Calculations on a surface Hf atom (bonded to 5 O and F, and to Cl of the adsorbate; 3.2 Å below the adsorbate-free surface's top heavy atom) beside reacted MoO2Cl2 (split into ClMoO2 (on Hf and O) and Cl (on Hf)) on a-HfO₂ with F coverage of 6.7 nm⁻² (0.84 nm⁻² coverage) with HSE06 ΔSCF on r²SCAN+rVV10 geometries (remark: its lab check passed, but had no case like this; one small patch, and a learned potential made the glass; the surface is metastable, as it has a lower form; its calibration, in a metal, may not carry over; other products may be lower; less sure for a transition metal in a compound) yield a Hf 4f7/2 core ionization energy (relative to the vacuum level of the surface with no adsorbate, calibrated using one experimental peak) of 22.14 eV.